| compound | system | method | remark | result |
|---|---|---|---|---|
| H/Co(0001) (θ = 1 ML, fcc hollows) | reaction Ru(EtCp)2 → Ru(EtCp)* + EtCp* (Ru(EtCp)2 = bis(ethylcyclopentadienyl)ruthenium), lateral cell area: 0.84 nm² | optB88-vdW//r2SCAN+rVV10 | r2SCAN+rVV10 missed its lab check on barriers; a higher saddle may lie on the way; an unconfirmed saddle | transition-state energy (relative to the separated reactants) 0.99 eV |
| disordered RuO2 layer on Ru(0001), with 3.8 OH per nm² (a model of ruthenium's native oxide), carrying the product of O-H* + MoO2Br2 → O-MoO2Br* + HBr | H2 adsorbed, lateral cell area: 1.57 nm² | optB88-vdW//r2SCAN+rVV10 | not checked against measurements; its electronic state is in doubt; one patch of a glass that a learned potential made | molecular adsorption energy (negative if bound) -0.12 eV |
| bare C54-phase TiSi2(001) | H2O adsorbed on a full inhibitor layer of acetylacetone (enol) (bound by Hacac → C5H7O2* + H*; 2.6 per nm²), 1.57 nm² supercell, gas pressure 10 Pa | transition-state theory on r2SCAN+rVV10 | this method missed its lab check on layers' densities and losses; includes a rearrangement of the surface; the slab has a lower form | log10 of the equilibrium fractional coverage by the intact molecule, ignoring reactions (250 °C) -7.3 |
| amorphous HfO2 film surface with an areal OH density of 6.7/nm² | reaction O-H* + Hf(NMe2)4 → O-Hf(NMe2)3* + HNMe2 (Hf(NMe2)4 = tetrakis(dimethylamido)hafnium) at a full inhibitor layer of 1-hexyne (bound by BuCCH + OH* → C6H9* + H2O; 5.0 per nm²), less one molecule per cell,, 1.19 nm² supercell, gas pressure 10 Pa | transition-state theory on optB88-vdW//r2SCAN+rVV10 | not checked against measurements; a surface atom is drawn up, over an unknown barrier; an unconfirmed saddle; one patch of a glass that a learned potential made; with estimated vibrations | Arrhenius activation energy of the reaction from the adsorbed state (250 °C) 1.62 eV; log10 of the rate constant of the reaction from the adsorbed state in s⁻¹ (250 °C) -5.7; log10 of the reverse rate constant in s⁻¹ (250 °C) 7.2; log10 of the reaction probability per collision (250 °C) -15.0 |
| Mo(110)-(2×1)-O (0.5 ML, threefold hollow sites) | reaction Ru(tmm)(CO)3 → RuC6H6O2* + CO* (Ru(tmm)(CO)3 = tricarbonyl(trimethylenemethane)ruthenium), lateral cell area: 1.12 nm² | optB88-vdW//r2SCAN+rVV10 | r2SCAN+rVV10 missed its lab check on barriers | transition-state energy (relative to the separated reactants) -0.41 eV |
| clean (0001) surface of ruthenium | reaction [C6H6N]* + HfCp2Me2 → Me* + [C6H6N]Hf(C5H5)2Me* (HfCp2Me2 = bis(cyclopentadienyl)dimethylhafnium) at a full inhibitor layer of aniline (bound by aniline → C6H6N* + ½ H2; 1.9 per nm²), lateral cell area: 1.57 nm² | optB88-vdW//r2SCAN+rVV10 | not checked against measurements; from a constrained structure, not a true saddle | transition-state energy (relative to the separated reactants) -0.60 eV; activation barrier (from the adsorbed state) 0.33 eV |
| clean (111) surface of copper | reaction Ru(PhEt)(Et-chd) → Ru(PhEt)* + Et-chd* (Ru(PhEt)(Et-chd) = (1-ethyl-1,4-cyclohexadiene)(ethylbenzene)ruthenium) at a full inhibitor layer of butanethiol (bound by BuSH → C4H9S* + ½ H2; 6.1 per nm²), less one molecule per cell,, 1.48 nm² supercell, gas pressure 10 Pa | transition-state theory on optB88-vdW//r2SCAN+rVV10 | not checked against measurements; a surface atom is drawn up, over an unknown barrier; from a constrained structure, not a true saddle; its electronic state is in doubt; the inhibitors move aside, over an unknown barrier; with estimated vibrations | log10 of the rate constant of the reaction from the adsorbed state in s⁻¹ (250 °C) -19.5 |
| clean (110) surface of tungsten | reaction C6H5* + H2 → C6H6 + H* at a full inhibitor layer of C6H6 (bound by C6H6 → C6H5* + ½ H2; 2.7 per nm²), lateral cell area: 1.48 nm² | r2SCAN+rVV10 | this method missed its lab check on layers' densities and losses; a lower path may exist; the saddle may be that of another motion | activation barrier (from the adsorbed state) 0.51 eV; transition-state energy (relative to the separated reactants) 0.43 eV; largest barrier from a minimum on the path itself 1.08 eV |
| β-Si3N4(0001) with 6.0 OH and 6.0 NH per nm², carrying the product of O-H* + Ru(cymene)(chd) → O-Ru(cymene)(chd·H)* | reaction Ru(cymene)(chd·H)* + H2 → RuH(cymene)(chd·H)* + H* (with that H on an atom that held the fragment), 1.50 nm² cell | optB88-vdW//r2SCAN+rVV10 | not checked against measurements; a lower path may exist; the slab has a lower form | activation barrier (from the adsorbed state) 1.14 eV; transition-state energy (relative to the separated reactants) 1.01 eV |
| clean amorphous Al2O3 | reaction Ru(tmm)(CO)3 → RuC7H6O3* (in which its C bonds to the surface's O; Ru(tmm)(CO)3 = tricarbonyl(trimethylenemethane)ruthenium), lateral cell area: 1.11 nm² | ωB97M-V//r2SCAN+rVV10 | r2SCAN+rVV10 missed its lab check on barriers; one patch of a glass that a learned potential made; the adsorbed molecule has a nearly broken bond | activation barrier (from the adsorbed state) 0.68 eV |
| H/Ge(100)-(2×1) at one H per dimer atom | reaction Ge-H* + MoOCl4 → Ge-Cl* + MoHOCl3, 1.28 nm² supercell, gas pressure 10 Pa | transition-state theory on rev-vdW-DF2//r2SCAN+rVV10 | this method missed its lab check on sticking probabilities; an electron probably moves on adsorption | log10 of the net rate per site in s⁻¹, ignoring competing reactions (150 °C) 0.6; log10 of the net rate per site in s⁻¹, ignoring competing reactions (250 °C) 0.4; log10 of the net rate per site in s⁻¹, ignoring competing reactions (350 °C) 0.4; log10 of the net rate per site in s⁻¹, ignoring competing reactions (450 °C) 0.3 |
| amorphous SiO2 film surface with an areal OH density of 4.1/nm² | reaction [C8H17O3P]H* + Hf(NMe2)4 → [C8H17O3P]Hf(NMe2)3* + HNMe2 (Hf(NMe2)4 = tetrakis(dimethylamido)hafnium) at a full inhibitor layer of octylphosphonic acid (bound by OctPO3H2 + OH* → PC8H18O3* + H2O; 4.1 per nm²), 1.45 nm² supercell, gas pressure 10 Pa | transition-state theory on optB88-vdW//r2SCAN+rVV10 | not checked against measurements; a product has no bond to the surface, and might desorb; one patch of a glass that a learned potential made; the slab has a lower form; with estimated vibrations | log10 of the reverse rate constant in s⁻¹ (250 °C) 12.3 |
| clean TiN(100) | reaction Ru(tmm)(CO)3 → Ru(tmm)(CO)2* + CO* (Ru(tmm)(CO)3 = tricarbonyl(trimethylenemethane)ruthenium) at a full inhibitor layer of dichlorodimethylsilane (bound by SiMe2Cl2 → SiC2H6Cl* + Cl*; 1.7 per nm²), less one molecule per cell,, 1.78 nm² supercell, gas pressure 10 Pa | transition-state theory on r2SCAN+rVV10 | not checked against measurements; from a constrained structure, not a true saddle; its electronic state is in doubt; the product can fall back, so it assumes a further step that takes 1 s; with estimated vibrations | log10 of the net rate per site in s⁻¹, ignoring competing reactions (150 °C) -10.0; log10 of the net rate per site in s⁻¹, ignoring competing reactions (250 °C) -10.7; log10 of the net rate per site in s⁻¹, ignoring competing reactions (350 °C) -11.1 |
| amorphous MoO3 slab with a surface OH density of 4.1 per nm², modeling the native oxide on molybdenum | reaction O-H* + MoCl5 → O-MoCl4* + HCl at a full inhibitor layer of (dimethylamino)trimethylsilane (bound by SiMe3(NMe2) + H* → SiC3H9* + C2H7N; 2.7 per nm²), lateral cell area: 1.46 nm² | r2SCAN+rVV10 | not checked against measurements; a surface atom is drawn up, over an unknown barrier; from a constrained structure, not a true saddle; may be too low, as electrons probably enter the slab's coarsely sampled conduction band; one patch of a glass that a learned potential made; the true top may be higher | transition-state energy (relative to the separated reactants) -0.47 eV; activation barrier (from the adsorbed state) 0.24 eV; shift of the transition-state energy by the inhibitor (inhibited less uninhibited surface, each at its best site) -0.18 eV |
| clean (111) surface of rhodium | inhibitor layer of aniline (bound by aniline → C6H6N* + ½ H2), lateral cell area: 0.99 nm² | optB88-vdW//r2SCAN+rVV10 | r2SCAN+rVV10 missed its lab check on layers' densities and losses; its electronic state is in doubt | saturation coverage (until sites run out or further molecules gain over 2.0 eV less than the first) 4.0 molecules per nm² |
| amorphous Ta2O5 with 4.7 OH per nm², carrying the product of O-H* + Mo(NtBu)2(NMe2)2 → O-Mo(NtBu)2(NMe2)* + HNMe2 | reaction Mo(NtBu)2(NMe2)* + H2 → MoH(NtBu)(NHtBu)(NMe2)*, 1.27 nm² cell | rev-vdW-DF2//r2SCAN+rVV10 | not checked against measurements; one patch of a glass that a learned potential made; the reference surface relaxed to a lower form; the slab has a lower form | activation barrier (from the adsorbed state) 1.46 eV; transition-state energy (relative to the separated reactants) 1.41 eV; reaction energy (from the separated reactants to the adsorbed products) -0.02 eV |
| hydroxylated rutile SnO2(110) carrying 4.7 terminal OH per nm² and 4.7 bridging OH per nm² | reaction O-H* + MoCl5 → O-MoCl4* + HCl, lateral cell area: 1.29 nm² | rev-vdW-DF2//r2SCAN+rVV10 | r2SCAN+rVV10 missed its lab check on barriers; other bonds change too; sensitive to the slab's thickness; the saddle may be that of another motion | transition-state energy (relative to the separated reactants) -0.91 eV |
| wurtzite ZnO(0001) surface hydroxylated with 5.6 OH/nm² at bridging sites | reaction O-H* + HfCl4 → O-HfCl3* + HCl at a full inhibitor layer of (dimethylamino)trimethylsilane (bound by SiMe3(NMe2) + H* → SiC3H9* + C2H7N; 2.8 per nm²), lateral cell area: 1.44 nm² | r2SCAN+rVV10 | not checked against measurements; a surface atom is drawn up, over an unknown barrier; other bonds change too; the polar slab has an unscreened field | reaction energy (from the separated reactants to the separated products) -0.86 eV |
| pair of bare Ru(0001) and, as its reference, amorphous HfO2 with 6.7 OH/nm² | initial uptake of tricarbonyl(2,3-dimethylbutadiene)ruthenium with no inhibitor, precursor supplied at 10 Pa | transition-state theory on r2SCAN+rVV10 (no better than guessing on published processes) | this method missed its lab check on sticking probabilities; first steps on ideal surfaces, not a film's selectivity; one patch of a glass that a learned potential made; this approach missed its lab check on selectivity; uptake on HfO2 may be too low; uptake on Ru(0001) may be too high | log10 of the uptake rate on Ru(0001) over that on HfO2 (150 °C) 14.6; log10 of the uptake rate on Ru(0001) over that on HfO2 (250 °C) 12.8; log10 of the uptake rate on Ru(0001) over that on HfO2 (350 °C) 11.6 |
| clean NiAl(110) | reaction C4H9S* → C4H9* + S* at a full inhibitor layer of butanethiol (bound by BuSH → C4H9S* + ½ H2; 6.5 per nm²), lateral cell area: 0.92 nm² | optB88-vdW//r2SCAN+rVV10 | r2SCAN+rVV10 missed its lab check on layers' densities and losses; the products may lie far above their lowest places | reaction energy (to the adsorbed products) 0.55 eV |
| native cobalt oxide, modelled as wurtzite CoO(0001) with 5.7 bridging OH/nm² | reaction [C2H5O]* + Hf(NMe2)4 → NMe2* + [C2H5O]Hf(NMe2)3 (Hf(NMe2)4 = tetrakis(dimethylamido)hafnium) at a full inhibitor layer of ethanol (bound by EtOH + OH* → C2H5O* + H2O; 5.7 per nm²), less one molecule per cell,, lateral cell area: 1.40 nm² | rev-vdW-DF2//r2SCAN+rVV10 | not checked against measurements; in the adsorbed product the ligand only bridges to the surface; other bonds change too; this method nearly closes the oxide's gap | reaction energy (from the separated reactants to the adsorbed products) 0.08 eV |
| hydroxylated hexagonal La2O3(0001), with 10.0 OH per nm² | tricarbonyl(2,3-dimethylbutadiene)ruthenium adsorbed, 1.20 nm² cell | transition-state theory on rev-vdW-DF2//r2SCAN+rVV10 | not checked against measurements; the slab has a lower form; the surface has many forms, and lower ones may exist | Arrhenius activation energy of molecular desorption (250 °C) 0.53 eV; log10 of the rate constant of molecular desorption in s⁻¹ (150 °C) 11.6; log10 of the rate constant of molecular desorption in s⁻¹ (250 °C) 12.8 |
| Ge(100)-(2×1), with one H on each dimer atom versus amorphous SiO2 with 4.1 OH per nm² | initial uptake of Si2H6 with no inhibitor, precursor at 10 Pa | transition-state theory on optB88-vdW//r2SCAN+rVV10 (no better than guessing on published processes) | r2SCAN+rVV10 missed its lab check on sticking probabilities; first steps on ideal surfaces, not a film's selectivity; one patch of a glass that a learned potential made; the slab has a lower form; this approach missed its lab check on selectivity | log10 of the uptake rate on H-terminated Ge over that on SiO2 (400 °C) -0.3; log10 of the uptake rate on H-terminated Ge over that on SiO2 (500 °C) 0.1; log10 of the uptake rate on H-terminated Ge over that on SiO2 (600 °C) 0.3 |
| clean (111) surface of iridium | reaction MoO2Cl2 → MoO2Cl* + Cl* at a full inhibitor layer of aniline (bound by aniline → aniline*; 1.3 per nm²), 1.59 nm² supercell, gas pressure 10 Pa | transition-state theory on optB88-vdW//r2SCAN+rVV10 | not checked against measurements; with estimated vibrations | log10 of the rate constant of the reaction from the adsorbed state in s⁻¹ (400 °C) 12.6 |